With r²SCAN, we obtain for P42/nmc-phase Hf₀.₅Zr₀.₅O₂ whose cation sites are 18.8% Er and whose O sites are 4.69% vacant, the vacancies compensating the dopant (cell and ions relaxed to zero stress, single Hf₁₃Zr₁₃Er₆O₆₁ SQS cell) (remark: not checked against measurements; the tetragonal cell is distorted, and is tetragonal only on average; nearer to cubic than to tetragonal) a shortest edge of the pseudocubic cell of 5.134 Å, a middle edge of the pseudocubic cell of 5.145 Å and a longest edge of the pseudocubic cell of 5.145 Å.
Calculations on gaseous InMe(NMe2)2 (name: bis(dimethylamido)(methyl)indium) with binary-encounter-Bethe (BEB) theory on Hartree-Fock orbitals with an ωB97M-V threshold (remark: not checked against measurements) yield an electron-impact ionization rate coefficient (Maxwellian electrons, kT = 2 eV) of 9.1e-16 m³/s, an electron-impact ionization rate coefficient (Maxwellian electrons, kT = 3 eV) of 5.6e-15 m³/s, an electron-impact ionization rate coefficient (Maxwellian electrons, kT = 5 eV) of 3.2e-14 m³/s and an electron-impact ionization rate coefficient (Maxwellian electrons, kT = 10 eV) of 1.6e-13 m³/s.
Calculations on an O atom (bonded to 2 In and 2 Ga at 1.86 to 2.39 Å) in amorphous InGaZnO4 of low density (5.53 g/cm³) (defect-free, quenched sample 6) with r²SCAN (remark: such values missed their lab check; a learned potential made the glass) yield a quadrupole coupling C_Q of ¹⁷O of -3.30 MHz and a field-gradient asymmetry η of 0.34.
With HSE, we obtain for an iron interstitial defect complexed with a hydrogen interstitial defect (Feᵢ–Hᵢ) in c-Si (charge +1, spin 1, about Cs symmetry, nucleus: Si with 4 Si at 2.36 to 2.37 Å, 3.04 Å from the atom with the most spin) (remark: the isotropic part lacks core polarization) a principal ²⁹Si hyperfine value (smallest in size) of -8.70 MHz, a principal ²⁹Si hyperfine value (middle in size) of -9.88 MHz and a principal ²⁹Si hyperfine value (largest in size) of -12.5 MHz.